Simulation summary

According to PBEsol, a tetragonal Pt₂Ru(001) slab (space group I4/mmm) (11.7 Å slab) has a density of states N(E) averaged over approximately E_F ± 0.2 eV of 1.263 states/eV per atom.